At the rev-vdW-DF2 level, Th2SeS3 (P21/m) shows a mass fraction released as S in the first step of 1.5 %.